r²SCAN+D3(BJ)-ATM+SOC predicts that Sr2Ca2Mg2P2BiSb (space group Cm, no. 8) has an alloy formation enthalpy from the Cmc21 parent compounds SrCaMgPSb and SrCaMgPBi of 0.708 meV atom⁻¹.